vdW-DF-cx run on monoclinic IrCs3F6 [C2/m] finished: calculated width of the largest electronic gap close to E_F = 2.475 eV, calculated HOMO-LUMO energy gap ΔE_HL = 2.475 eV
HSE06 run on hexagonal GaHf4AsN2 [P-6m2], neutral gallium on the hafnium site (Ga(Hf)) (site 1 of 2), 32 atoms per supercell finished: N(E) within ~0.4 eV of E_F = 0.270 states/eV per atom